DFT results

## Ca3Ag2In (space group P4/mmm)
DFT-HSE06 results
computed band gap: 0.00 eV

## Ag2ZnSiS4 (space group #7), 3 GPa
DFT-PBEsol results
mean electron effective mass: 0.20 m_e

## Ta5Nb3Mn4In4 (space group #107)
DFT-r2SCAN results
lattice constant a: 5.902 Å
lattice constant c: 15.59 Å
density: 11.39 g/cm³
mean distance to the nearest neighbour: 2.691 Å
shortest distance from Nb to its first shell of neighbours: 2.617 Å
longest distance from Nb to its first shell of neighbours: 3.141 Å

## C3S8 (space group #2), 4.5 GPa
r2SCAN+D3(BJ) results
remark: without LO-TO splitting
highest zone-center phonon frequency: 1456 cm-1

## SrYAuS3 (space group #63)
MACE-MPA-0+D3(BJ) (machine-learned potential) results
formation energy: -1.71 eV/atom

## Cd2NF (space group #227), fixed Ca2NF cell
DFT-PBEsol results
density of states within about 0.4 eV of the Fermi level: 0.274 states/eV per atom

## Be2Si2SbAs3 (space group C2)
DFT-PBEsol results
onset of strong absorption (10 per μm): 2.160 eV
reflectance at 589 nm: 41.15 %
refractive index at 589 nm: 4.545
extinction coefficient at 589 nm: 0.377
refractive index at 193 nm: 1.265
extinction coefficient at 193 nm: 2.719

## Hf6CoS2 (space group #189)
WC results
remark: doubtful: it includes the strain energy of another functional's geometry
formation energy: -0.76 eV/atom

## mercury(II) fluoride (space group #136)
PBEsol+U results
hole mass (harmonic mean over directions): 2.888 m_e

## C2H6Br2SSe (space group P21/c), at 0.5 GPa
rVV10 results
lowest optical phonon at the zone centre (negative if imaginary): 15.79 cm⁻¹

## LiGaSe2 (space group I-42d), on the lattice of LiAlSe2
DFT-r2SCAN results
hole mass (harmonic mean over directions): 0.487 m_e

## LaHgSbS (space group #166)
DFT-r2SCAN results
formation energy: -1.25 eV/atom

## NbCu3 (space group #221)
DFT-PBEsol results
bulk modulus: 165 GPa

## Zr3SiN (space group #63)
DFT-PBEsol results
remark: without LO-TO splitting
highest zone-center phonon frequency: 565 cm-1

## Al2BAs3 (space group #44), [001]–[100] shear strain: +2.25%
DFT-HSE06 results
computed smallest direct gap: 1.748 eV

## BaFeRhO6 (space group P312)
MACE-MPA-0 (machine-learned potential) results
volume: 15.3 Å³/atom